Computed values

* amorphous phase of In-Ga-Zn-O with 1:3:6 cation stoichiometry, O atom (neighbours Ga at 1.85 Å (which has 4 O), Zn at 2.00 Å (4 O), Zn at 2.03 Å (3 O), In at 2.32 Å (5 O); 2.37 Å from the defect) at an O vacancy holding one H (charge -1; as H on metal; the missing O was bonded to 2 Ga and 2 Zn; nearest metals Ga at 1.8 Å, Ga at 2.2 Å, Zn at 2.4 Å, Zn at 2.6 Å and Zn at 2.9 Å): LAK on r2SCAN geometries (remark: such values missed their lab check; a learned potential made the glass; metals trap two of the electrons, and in HSE06 such forms are almost never as stable as charge +1) ¹⁷O quadrupolar coupling constant C_Q -3.40 MHz, EFG asymmetry parameter η 0.41
* elementary step Mo(N(CH$_3$)$_2$)(ads) → Mo(ads) + N(CH$_3$)$_2$(ads) on the Mo(111) surface: r2SCAN+rVV10//rev-vdW-DF2 (remark: this method puts whole depositions too far uphill) reaction energy with each species adsorbed separately 0.20 eV
* otherwise clean Si(001)-(2×1) surface, reaction Ge2H5* → GeH2* + GeH3* (decomposition of an adsorbed fragment; the group's GeH3 moves to a surface Si atom that is bonded to its site, and its Ge atom bonds to a surface Si atom that is bonded to its site) at neighbouring atoms of two dimers in one row (Si-Ge2H5 and Si-H), periodic surface cell, 2.36 nm²: HSE06-D3(BJ)//r2SCAN+rVV10 (remark: not checked against measurements) reaction energy to the product at the most stable site found -1.08 eV
* amorphous Ga$_2$O$_3$, O atom (bonded to 3 Ga; 3.30 Å from the defect) at an O vacancy (charge 0; the missing O was bonded to 3 Ga; nearest metals Ga at 1.2 Å, Ga at 1.9 Å, Ga at 2.5 Å, Ga at 3.3 Å and Ga at 3.4 Å): r²SCAN (remark: such values missed their lab check; a learned potential made the glass; includes a lasting rearrangement of the glass) ¹⁷O quadrupolar coupling constant C_Q 5.48 MHz, EFG asymmetry parameter η 0.71
* surface step WBr5* + H* → WBr4* + HBr* on the (110) face of tungsten: r2SCAN+rVV10//rev-vdW-DF2 (remark: this method puts whole depositions too far uphill) reaction energy with each species adsorbed separately 1.55 eV
* amorphous In-Ga-Zn oxide (In:Ga:Zn = 3:2:1), Ga atom (bonded to 4 O; to 5 O without the defect; 2.13 Å from the defect) at an O vacancy (charge 0; the missing O was bonded to 2 In and 2 Ga; nearest metals In at 2.1 Å, In at 2.1 Å, Ga at 2.1 Å, Ga at 2.4 Å and In at 3.5 Å): HSE06 on r2SCAN geometries (remark: such values missed their lab check; a learned potential made the glass) ⁷¹Ga quadrupolar coupling constant C_Q 10.6 MHz
* ion-pair production in the gas phase (e + CH$_4$ → CH$_3$⁺ + H⁻ + e): CCSD(T)//ωB97X-D3(BJ) (remark: not checked against measurements) thermodynamic threshold energy at 0 K 13.52 eV
* gas-phase reaction B(OtBu)3 + HF → BF(OtBu)2 + tBuOH: PBE0-D3(BJ) (remark: not checked against measurements; the barrier from the reactants' complex may be much higher) one-step activation enthalpy at 298 K relative to the separated reactants 64.0 kJ/mol, single-step activation entropy from isolated reactants at T = 298 K, p = 1 bar -140 J/(mol K)
* one Rh atom on a freestanding ML h-BN membrane with a single N-site vacancy (V_N), adatom arriving from the upper side, at its relaxed position: r2SCAN+rVV10 (remark: this method missed its lab check) atom height above the monolayer mid-plane 1.45 angstrom
* gas-phase ion-pair formation e⁻ + InCl(NEtMe) → In(NEtMe)⁺ + Cl⁻ + e⁻: CCSD(T)//ωB97X-D3(BJ) (remark: not checked against measurements) thermodynamic threshold energy at 0 K 5.70 eV
* gas-phase reaction WCl(NMe2)5 → WCl(NMe2)4 + NMe2: PBE0-D3(BJ) (remark: not checked against measurements) bond dissociation enthalpy (BDE) at 298 K 173.3 kJ/mol, ΔrS(298 K, 1 bar) 222 J/(mol K)
* isolated Mo adatom on Cu(110) under 3% biaxial tensile strain: transition-state theory on RPBE with r2SCAN+rVV10's prefactor (remark: not checked against measurements; the adatom is metastable, as it's lower once it enters or rearranges the surface; the prefactor is assumed, and may be tenfold off) surface exchange rate per path for the adatom at 25 °C 2e+09 s⁻¹, surface exchange rate per path for the adatom at 100 °C 7.5e+09 s⁻¹, surface exchange rate per path for the adatom at 250 °C 3.4e+10 s⁻¹
* chlorine substituting for oxygen in amorphous InGaZnO$_4$ with a low density of 5.24 g/cm³, O site with Ga, Zn and In neighbors at 1.82, 1.90 and 2.11 Å in the pristine host, Fermi level at the CBM, relative to ½Cl$_2$ and ½O$_2$: DD-PBE0 (remark: a learned potential made the glass; not checked against measurements; one site in one model) defect formation energy E^f[X^q] for q = +1 2.32 eV
* bare m-ZrO$_2$($\bar{1}$11) surface, reaction Zr* + WCl6(g) → [1 W in Zr's place, with 2 Cl adsorbed]* + ZrCl4(g) at a top Zr atom (originally bonded to 6 O), 1.33 nm^2 surface supercell: HSE06-D3(BJ)//r2SCAN+rVV10 (remark: not checked against measurements) reaction energy for the conversion step -2.31 eV
* interstitial H in non-crystalline Ga-Zn oxide of metal ratio Ga:Zn = 1:5, charge state q = -1, hydroxyl with r(O–Zn) = 2.04, 2.12, 2.34 Å and r(H···O) = 1.65 Å to the next O: r²SCAN (remark: a learned potential made the glass; this method's wavenumbers just missed their lab check) ν_O-H (harmonic) 3099 1/cm, O-H bond length 0.995 angstrom, net Bader charge of H 0.60 e
* amorphous SiO$_2$ with 4.1 OH/nm², reaction Ru(tmm)(CO)3 → Ru(tmm)(CO)2* + CO (Ru(tmm)(CO)3 = tricarbonyl(trimethylenemethane)ruthenium) at a full inhibitor layer of 2,2,6,6-tetramethyl-3,5-heptanedione (enol) (bound by Hthd + OH* → C11H19O2* + H2O; 1.4 per nm²), simulation cell cross-section 1.45 nm²: optB88-vdW//r2SCAN+rVV10 (remark: not checked against measurements; one patch of a glass that a learned potential made; the reference layer relaxed to a lower form; the separated products may be too high; the slab has a lower form) reaction energy to the fully separated products, referenced to the separated reactants 1.20 eV
* Pd$_2$Si in P$\bar{6}$2m, hexagonal, unsupported Ø 0.47 nm nanowire with [2$\bar{1}$$\bar{1}$0] axial orientation, made, wire stoichiometry Pd$_5$Si$_3$, 8 atoms in the 1D unit cell: RPBE on rescaled r2SCAN geometries (remark: partly reconstructed from the ideal cut; functionals differ widely on its moments) maximum atomic magnetic moment 0.11 Bohr magnetons, min. on-site moment μ$_{min}$ (negative if antiparallel to μ$_{max}$) 0.03 Bohr magnetons, signed sum of atomic magnetic moments in the 8-atom cell 0.62 Bohr magnetons
* a free-standing (111) film of 4 cation layers cut from polar orthorhombic (Pca21) HfO2, polar axis c, with 4 H2O taken up on each face and 1 × (H⁺ taken off on the positive face and H⁺ added on the negative face) per 45 Å² cell: r2SCAN+rVV10 (remark: not checked against measurements; the lowest empty level may be a vacuum state; some molecules are loosely bound and turn easily; sensitive to the arrangement of H; the k-mesh can miss a band edge) E$_{ea}$ (positively polarised face) 1.43 eV, EA (negative polar face) 0.49 eV, calculated energy band gap (counting any surface states) 4.7 eV
* Si$_{0.5}$Ge$_{0.5}$(100)-p(2×2) (bare surface, buckled dimers), SiH2Cl2 adsorbed, simulation cell cross-section 1.22 nm²: transition-state theory on r2SCAN+rVV10 (remark: not checked against measurements; a lower, reacted state exists; one random arrangement of the alloy) Arrhenius activation energy for molecular desorption (250 °C) 0.35 eV, log10 of the prefactor of molecular desorption in s⁻¹ at 250 °C 15.7, log10(k$_{des}$/s⁻¹) for molecular desorption at 150 °C 11.6, log10(k$_{des}$/s⁻¹) for molecular desorption at 250 °C 12.4, log10(k$_{des}$/s⁻¹) for molecular desorption at 350 °C 12.9
* amorphous phase of In-Ga-Zn-O with 3:1:2 cation stoichiometry, Zn atom (bonded to 4 O; to 5 O without the defect; 3.80 Å from the defect) at interstitial H (charge -1; as H on metal; nearest metals Zn at 1.7 Å, Ga at 1.8 Å, In at 2.6 Å, Ga at 3.2 Å and Zn at 3.2 Å): r²SCAN (remark: such values missed their lab check; a learned potential made the glass; usually not the lowest form at this charge) ⁶⁷Zn NMR quadrupolar coupling parameter C_Q -19.1 MHz, EFG asymmetry parameter η 0.40
* amorphous Ta$_2$O$_5$ with 4.7 OH/nm², bis(ethylcyclopentadienyl)ruthenium adsorbed on a full inhibitor layer of bis(dimethylamino)dimethylsilane (bound by SiMe2(NMe2)2 + H* → SiC4H12N* + C2H7N; 3.1 per nm²), simulation cell cross-section 1.27 nm²: rev-vdW-DF2//r2SCAN+rVV10 (remark: not checked against measurements; one patch of a glass that a learned potential made; the slab has a lower form) molecular E$_{ads}$, negative for exothermic adsorption -0.54 eV
* 4H-SiC in P63mc, interstitial W, 4H polytype, charge +3, spin 1/2, about Cs symmetry, nucleus: C with 4 Si at 1.89 to 2.04 Å and 1 W at 2.17 Å, 2.17 Å from the atom with the most spin, mean of 2 alike: HSE ¹³C hyperfine tensor eigenvalue with the smallest absolute value -3.37 MHz, intermediate-magnitude principal value of the ¹³C hyperfine tensor -4.17 MHz, A(¹³C) principal value (largest in magnitude) 13.0 MHz, core-polarization correction to the ¹³C Fermi-contact hyperfine coupling -5.97 MHz
* Al(N(CH3)2)2(EtCp) adsorbed on Al-terminated RuAl(100): detailed balance with unit sticking on optB88-vdW//rev-vdW-DF2 (remark: the same calculation in rev-vdW-DF2 missed its lab check on binding energies) log₁₀ of the desorption rate coefficient in s⁻¹ at 200 °C -13.6, log₁₀ of the desorption rate coefficient in s⁻¹ at 300 °C -7.4, log₁₀ of the desorption rate coefficient in s⁻¹ at 400 °C -3.0
* ferroelectric LiTaO3 in R3c, Al on Ta's site: r²SCAN (remark: this charge state isn't settled) nearest-neighbor Al-O distance (charge state +3) 1.73 angstrom, Δr(Al) from the lattice site, q = +3 0.66 angstrom, nearest-neighbor Al-O distance (charge state +2) 1.73 angstrom, Δr(Al) from the lattice site, q = +2 0.62 angstrom, nearest-neighbor Al-O distance (charge state +1) 1.76 angstrom, Δr(Al) from the lattice site, q = +1 0.50 angstrom
* the aqueous cleavage of the Si-O bond of SiF3-OGe(OH)3 (a cluster model of SiGe's oxide) by H3PO4, 3 further explicit waters, etchant at 1 mol/L, an alternative to the lowest path found, associative path: ωB97M-V/SMD//B3LYP-D4 (remark: this method missed its lab check) Gibbs energy of activation at 25 °C taken as the largest increase from the reactants or any preceding minimum 52.6 kJ/mol
* intermediate in the aqueous cleavage of the Al-N bond of [Al(OH)3-NH2]⁻ (a cluster model of AlN in an alkali) by F⁻, 3 further explicit waters, etchant at 1 mol/L, a path on which the metal first binds the new group; at this point: with the bond whole and a new group other than water on the metal: B3LYP-D4/C-PCM (remark: continuum solvation is poor at so high a charge) Al(central)–N(leaving) bond length 2.069 angstrom, new Al–F bond length 1.823 angstrom, entering group–reaction centre–leaving group bond angle 179 °
* NH$_2$/NH-terminated β-Si$_3$N$_4$(0001) (6.0 NH$_2$ nm⁻², 6.0 NH nm⁻²), gain peak (mostly the symmetric C-H stretch of CH3 bonded to C) in the infrared difference spectrum (after less before, reacting groups only, field normal to the surface, 20 cm-1 line width) of the step N-H* + Hf(NEtMe)4 → N-Hf(NEtMe)3* + HNEtMe, supercell cross-section 1.5 nm²: r2SCAN+rVV10 (remark: not checked against measurements; the product may have lower forms) height-matched single-line IR intensity gained per simulation cell 25 km/mol
* reaction Ru(hfac)2(CO)* → Ru(hfac)2* + CO* on Ru(0001), hfac: hexafluoroacetylacetonate: harmonic transition-state theory on rev-vdW-DF2 (remark: this method missed its lab check on barriers; a much lower path may exist) log10(k$_f$/s⁻¹) at 200 °C -1.8, log10(k$_f$/s⁻¹) at 300 °C 1.2, log10(k$_f$/s⁻¹) at 400 °C 3.2, log10(k$_{rev}$/s⁻¹) at 300 °C, per site at unit coverages -2.3
* the reaction CN* → C* + N* on Co/Si-terminated CoSi(100): RPBE//rev-vdW-DF2 (remark: not checked against measurements; the surface itself rearranges) reaction energy with each species adsorbed separately 1.53 eV
* He + Mn system (two neutral atoms in free space), CM-frame energies, classical scattering off the repulsive wall of the lowest electronic state found: scalar-relativistic Hartree-Fock (remark: not checked against measurements) elastic momentum-transfer cross section Q$_m$ at 100 eV 1.25 Å², elastic momentum-transfer cross section Q$_m$ at 300 eV 0.571 Å², elastic momentum-transfer cross section Q$_m$ at 1000 eV 0.222 Å², elastic momentum-transfer cross section Q$_m$ at 3000 eV 0.0744 Å²
* amorphous phase of In-Ga-Zn-O with 1:4:1 cation stoichiometry, Ga atom (bonded to 6 O; to 5 O without the defect; 3.53 Å from the defect) at interstitial H (charge -1; as a hydroxyl; nearest metals Ga at 2.4 Å, Ga at 2.4 Å, Ga at 2.4 Å, Ga at 2.5 Å and Ga at 2.8 Å): r²SCAN (remark: not checked against measurements; a learned potential made the glass; it may ionize in a larger cell; metals trap two of the electrons, and in HSE06 such forms are almost never as stable as charge +1; without the cell's charged background, about 0.2 eV higher per unit of positive charge; with the core hole its sign may differ) initial-state Ga 1s core-level shift (CLS) from the mean Ga binding energy in the defect-free film -0.04 eV, ΔE$_B$(Ga 1s, initial state) with respect to the same site in the defect-free cell -0.21 eV
* ion-pair production in the gas phase (e + GeCl$_4$ → GeCl$_3$⁺ + Cl⁻ + e): B2GP-PLYP-D3(BJ)//ωB97X-D3(BJ) (remark: not checked against measurements) thermodynamic threshold energy at 0 K 8.71 eV